1. VCoSi (vanadium cobalt silicide) (#189): MACE-MPA-0 (machine-learned potential) bulk modulus 198 GPa
2. AgInSiTe4 (#82): GGA-PBEsol bulk modulus 32 GPa
3. Rb-Li-Bi compound Rb2LiBi (#63): GGA-PBEsol bulk modulus 13 GPa
4. LaYTe2F2 (#10): GGA-PBEsol bulk modulus 55 GPa